Computed values

Q: What does r2SCAN, initial state alone give for monoclinic Ga2Te3 (Cc) (element: Te)?
A: The site-averaged Te 3d5/2 BE (initial-state approximation) is 571.85 eV and the largest initial-state Te 3d5/2 core-level shift between any two sites is 0.72 eV.